First-principles data

compound & space group & case & theory & calculated direct band gap [eV] \\
\hline
ZnCN$_{2}$ (zinc carbodiimide) & I$\bar{4}$2d & (110) facet, d$_{slab}$ = 9.3 Å & HISS & 5.601 \\
HfGeO$_{4}$ (hafnium germanate) & P4/nbm & - & r2SCAN & 4.683 \\
Al$_{2}$CS(110) surface & I$\bar{4}$2d & d$_{slab}$ = 10.6 Å & HSE06 & 2.220 \\
CuSnSbSe$_{3}$(010) surface & P2$_{1}$/m & d$_{slab}$ = 10.0 Å & HSE06 & 1.051 \\